Simulation summary

Q: What does PBEsol give for neutral V(S) (site 5 of 5) in Mg3Cd3S5Te in Cm, no. 8 (36-atom supercell, referenced to the pure elements)?
A: The formation enthalpy is 3.32 eV.

Q: What does r2SCAN give for vanadium substituting for Ti in Ti2Pt9In in P4/mmm, no. 123 (site fraction 1/4)?
A: The electronic DOS in a window of about ±0.4 eV centered on the Fermi energy is 0.489 states/eV per atom, the spin polarization near EF is 20.43 % and the maximum spin magnetic moment on a single atom is 1.363 Bohr magnetons.